First-principles data

Calculations on Sn4Pd4CoZr4 (No. 215) (double counting: fixed, bands: r2scan, kelvin: 600) with r²SCAN+DMFT at 600 K with a fixed double counting yield a magnetic-ion PDOS normalized to the total DOS at the poorer DMFT gap edge (0 when the gap is absent or determined by a wide band) of 0.00 %.